{"compound": "cubic Ba1 K1 Sb1", "space_group": "F-43m", "method": "r2SCAN meta-GGA", "high-frequency dielectric constant ε∞": 5.52, "minimum optical phonon frequency at q = 0 [cm⁻¹]": 93, "highest Γ-point phonon frequency including LO–TO splitting [cm⁻¹]": 137}
{"compound": "monoclinic Cu1 In3 Pb2 Se7", "space_group": "Cm", "method": "r2SCAN meta-GGA", "high-frequency dielectric constant ε∞": 12.22, "minimum optical vibrational frequency [cm⁻¹]": 22, "highest Γ-point phonon frequency including LO–TO splitting [cm⁻¹]": 215, "highest principal index of refraction": 3.60, "mean Born effective charge Z* of indium [e]": 4.12}